Calculated properties

a collision-limit estimate on ωB97M(2)//PBE0-D3(BJ) gives the gas-phase reaction TaCl4(OCH2CF3) → TaCl4 + OCH2CF3 (remark: not checked against measurements) a log10 k_∞ (s⁻¹), upper bound, 200 °C of -23.5, a log10 k_∞ (s⁻¹), upper bound, 300 °C of -15.9 and a log10 k_∞ (s⁻¹), upper bound, 400 °C of -10.6.
a collision-limit estimate on PBE0-D3(BJ) predicts that the gas-phase reaction Cu(MeCp) → Cu + MeCp (remark: not checked against measurements) has a log10 k_∞ (s⁻¹), upper bound, 200 °C of -4.6, a log10 k_∞ (s⁻¹), upper bound, 300 °C of -0.8 and a log10 k_∞ (s⁻¹), upper bound, 400 °C of 1.8.
a collision-limit estimate on ωB97M-V//PBE0-D3(BJ) predicts that the gas-phase reaction ReBr5 → ReBr4 + Br (remark: not checked against measurements; a ground state's spin is unsure) has a log10 k_∞ (s⁻¹), upper bound, 200 °C of -1.8, a log10 k_∞ (s⁻¹), upper bound, 300 °C of 1.5 and a log10 k_∞ (s⁻¹), upper bound, 400 °C of 3.8.
a collision-limit estimate on ωB97M(2)//PBE0-D3(BJ) predicts that the gas-phase reaction Si2Cl6 → SiCl3 + SiCl3 (remark: not checked against measurements) has a log10 k_∞ (s⁻¹), upper bound, 200 °C of -16.1, a log10 k_∞ (s⁻¹), upper bound, 300 °C of -9.8 and a log10 k_∞ (s⁻¹), upper bound, 400 °C of -5.4.